| formula | case | functional | remark | relaxation volume in charge state +2 with the Fermi level at the valence band maximum [Å^3] | Ω_rel for q = +2 with E_F at the conduction-band minimum [Å^3] | sensitivity of the defect formation energy to biaxial tensile strain in the (001) plane, charge state +2, electron chemical potential at the VBM [meV/%] | dE_f/dε for uniaxial stress ∥ [100] (ε > 0 in tension, q = +2, E_F = E_VBM, min. over orientations) [meV/%] | upper limit over orientations of the formation energy vs. tensile strain slope, uniaxial stress along [100], charge +2, Fermi energy at the valence band edge [meV/%] |
|---|---|---|---|---|---|---|---|---|
| 4H-silicon carbide | nearest-neighbor Ga_Si–Cl_C pair, energetically preferred configuration in each charge state | DFT-r2SCAN | not checked against measurements | 13.7 | 14.4 | -423 | -188 | -159 |